r²SCAN+rVV10 on rescaled rev-vdW-DF2 geometries predicts that inward hopping of N atoms at the stepped (321) facet of Mo (the most weakly bound atom of an adsorbed layer of 10.8 N atoms/nm² (6 per cell), with the others left on the surface, from its most stable site on the surface to that up to 2.15 Å deep) (remark: not checked against measurements; a whole plane shifted sideways, so it may depend on the slab's size) has a zero-point-exclusive overall barrier height of 2.18 eV.
RPBE//r²SCAN+rVV10 predicts that the etch step (*O)3SiF + HCl(g) + NH3(g) → (*O)2SiClF + *OH + NH3(g) (HCl breaking the Si-O back bond, with NH3 as the proton's relay) on α-cristobalite SiO2(101) with 4.9 single silanols per nm² (1.63 nm² cell) (remark: r2SCAN+rVV10 missed its lab check on barriers; a better way to the gas may need less; a higher saddle may lie on the way; a proton is already shared or passed in the adsorbed state; the saddle covers only a later part of the step) has an overall reaction barrier, taken as the greatest climb from any state to a later one on the energy profile including desorption of 2.21 eV.
RPBE on rescaled rev-vdW-DF2 geometries predicts that outward F diffusion at W(100) (1.2 F atoms/nm², from its most stable site 2.15 to 4.3 Å deep to that up to 2.15 Å deep) (remark: not checked against measurements) has a zero-point-exclusive overall barrier height of 0.06 eV.
RPBE on rescaled rev-vdW-DF2 geometries predicts that outward diffusion of H at the Si-terminated ZrSi2(021) surface (axes c < a < b, the most weakly bound atom of an adsorbed layer of 9.8 H atoms/nm² (6 per cell), with the others left on the surface, from its most stable site up to 2.58 Å deep to that on the surface) (remark: not checked against measurements) has a zero-point-exclusive overall barrier height of 0.21 eV.
ωB97M-V//r²SCAN+rVV10 predicts that the ligand transfer F* + SiCl2(CH3)2 → Cl* + SiFCl(CH3)2, which hands Cl to a top Li atom (originally bonded to 5 F) on (100) facet of LiF (1.18 nm² cell) (remark: r2SCAN+rVV10 missed its lab check on barriers; a lower path may exist; the product has a lower form) has an effective barrier including desorption, defined as the largest rise from any state to a later state of 1.85 eV.
HSE06-D3(BJ)//r²SCAN+rVV10 gives the reaction O-H* + MoOCl4 → O-MoOCl3* + HCl (first ligand exchange) on hydroxylated α-Al₂O₃(0001) surface (15.3 bridging OH nm⁻²) (1.37 nm² cell) (remark: r2SCAN+rVV10 missed its lab check on barriers; a lower path may exist; the path ends above the lowest product, and the step's own rise may be far lower) an energetic span of the reaction path, desorption included (largest rise from any state to a later one) of 0.85 eV.
rev-vdW-DF2 gives outward diffusion of H at the stepped Rh(211) surface (the most weakly bound atom of an adsorbed layer of 9.9 H atoms/nm² (7 per cell), with the others left on the surface, from its most stable site 2.15 to 4.3 Å deep to that up to 2.15 Å deep) (remark: not checked against measurements) a zero-point-exclusive overall barrier height of 0.36 eV, a barrier zero-point correction ΔZPE of 0.08 eV and a pre-exponential factor at 300 °C of 5.8e+12 s⁻¹.
r²SCAN+rVV10 on rescaled rev-vdW-DF2 geometries gives outward diffusive transport of hydrogen at the stepped (101̄5)-oriented Ru surface (the most weakly bound atom of an adsorbed layer of 9.9 H atoms/nm² (10 per cell), with the others left on the surface, from its most stable site up to 2.15 Å deep to that on the surface) (remark: not checked against measurements) a zero-point-exclusive overall barrier height of 0.35 eV.
rev-vdW-DF2 predicts that inward diffusion of Si at the N-terminated ε-TaN(10-11) surface (1.2 Si atoms/nm², from its most stable site on the surface to that 2.15 to 4.3 Å deep) (remark: not checked against measurements; the saddle leads to a state with a displaced host atom) has a zero-point-exclusive overall barrier height of 8.52 eV, a barrier zero-point correction ΔZPE of 0.02 eV and a pre-exponential factor at 300 °C of 1.8e+12 s⁻¹.
r²SCAN+rVV10 on rescaled rev-vdW-DF2 geometries predicts that inward migration of oxygen at the Al/Ru-terminated (110) surface of RuAl (the most weakly bound atom of an adsorbed layer of 5.3 O atoms/nm² (4 per cell), with the others left on the surface, from its most stable site up to 2.15 Å deep to that 2.15 to 4.3 Å deep) (remark: not checked against measurements; the slab may have a lower magnetic state) has a zero-point-exclusive overall barrier height of 1.93 eV.
RPBE//r²SCAN+rVV10 gives the reaction Si-H* + Sn(iPr)(NMe2)3 → Si-Sn(iPr)(NMe2)2* + HNMe2 (ligand exchange on a hydrogen-ended surface) on Si(100)-(2×1), with one H on each dimer atom (1.18 nm² cell) (remark: not checked against measurements; includes a rearrangement after desorption) an overall barrier for reaction and desorption, taken as the largest uphill energy difference from any earlier to any later state of 1.16 eV.
rev-vdW-DF2//r²SCAN+rVV10 predicts that the etch step *Zn + *OH + HI(g) → *Zn-I + H2O(g) (HI turning OH into H2O) on hydroxylated wurtzite ZnO(0001), with 5.6 bridging OH per nm² (1.08 nm² cell) (remark: not checked against measurements; a better way to the gas may need less; no saddle was found; the polar slab has an unscreened field) has an overall reaction barrier, taken as the greatest climb from any state to a later one on the energy profile including desorption of 1.02 eV.
r²SCAN+rVV10 on rescaled rev-vdW-DF2 geometries predicts that F out-diffusion at the Si/Ti-terminated Ti₅Si₃(0001) surface (the most weakly bound atom of an adsorbed layer of 4.2 F atoms/nm² (2 per cell), with the others left on the surface, from its most stable site 2.15 to 4.3 Å deep to that up to 2.15 Å deep) (remark: not checked against measurements; the slab may have a lower magnetic state) has a zero-point-exclusive overall barrier height of 2.43 eV.
BEEF-vdW on rescaled rev-vdW-DF2 geometries predicts that inward migration of oxygen at the Si/Ti-terminated (210) surface of TiSi (axes b < c < a, 1.0 O atoms/nm², from its most stable site on the surface to that up to 2.15 Å deep) (remark: not checked against measurements) has a zero-point-exclusive overall barrier height of 2.10 eV.
BEEF-vdW on rescaled rev-vdW-DF2 geometries predicts that outward N diffusion at the Al-terminated (110) surface of γ-TiAl (indices of the four-atom cell, the most weakly bound atom of an adsorbed layer of 4.4 N atoms/nm² (3 per cell), with the others left on the surface, from its most stable site 2.15 to 5 Å deep to that up to 2.15 Å deep) (remark: not checked against measurements; the shallow and deep sites lie at nearly one depth) has a zero-point-exclusive overall barrier height of 2.06 eV.
r²SCAN+rVV10 predicts that the etch step (*Ge)GeBr3 + Br(g) → *Ge• + GeBr4(g) (Br• breaking the last Ge-Ge back bond; once the site has reacted with 2 HBr) on Ge(100)-(2×1) surface with every surface dimer terminated by one H per atom (1.28 nm² cell) (remark: this method missed its lab check on barriers; a barrierless path may exist; a structure isn't fully relaxed; its electronic state is in doubt; semilocal DFT tends to lower or remove radicals' barriers) has an effective barrier including desorption, defined as the largest rise from any state to a later state of 0.46 eV.